| formula | symmetry | functional | magnetic moment [μB per atom] |
|---|---|---|---|
| hexagonal In₃MnLa₃Ge₂ | P6̄2m, hexagonal | r²SCAN | 0.00 |